Simulation summary

ordered Ga0.5Al0.5N (space group Cm, monoclinic) / DFT-PBE / lattice constant a 11.65 Å / cell parameter along the b axis 3.173 Å / cell length c 7.522 Å / mass per unit volume 4.626 g/cm^3 / average nearest-neighbour interatomic distance 1.922 Å / angle β between the conventional lattice vectors a and c 105.0 deg
MgCdSn2O6 (space group R3), at 16 GPa / DFT-PBE / volume 11.4 Å^3/atom